Simulation summary

R3m InGaZnO4 with Nb substituted for 6.25% of the In atoms (7.7×10²⁰ cm⁻³) (Ga–Zn layer-segregated crystal, periodically repeated neutral dopant, fixed undoped r2SCAN cell, 3m-symmetric site, no spin–orbit coupling) was studied in r2SCAN (remark: not checked against measurements; another form is close in energy, and other methods may prefer it; its carriers are neither clearly free nor bound), where its band centre of the lowest spin-majority Nb d band within the conduction band, measured from the valence band maximum equals 2.35 eV, its bottom of the lowest majority-spin Nb d level in the conduction band, above the valence band edge equals 2.25 eV, its upper band edge of the lowest majority-channel Nb d state in the conduction band relative to the VBM equals 2.43 eV, its occupancy f of the lowest Nb-d level in the CB (majority spin) equals 100 % and its Nb character of the lowest majority spin Nb d-derived conduction-band level equals 65 %.